DFT results

formula & case & method & remark & result \\
\hline
gas-phase dissociation Hdmae⁺ → CH2NMe2⁺ + CH2OH & parent molecule: 2-dimethylaminoethanol & ωB97M-V//ωB97X-D3(BJ) & not checked against measurements & dissociation energy (T = 0 K) 1.26 eV \\
O on N's site in a stack of amorphous ZrO2 between TiN(001) electrodes with 5.2 more O per nm² & in the electrode's outer plane at interface 1, at a site bonded to 5 Ti, 8.6×10¹³ per cm² & HSE06 & one site in one model; not checked against measurements & formation energy at the metal gate Fermi level, chemical potentials from O2 and N2 molecules -2.54 eV \\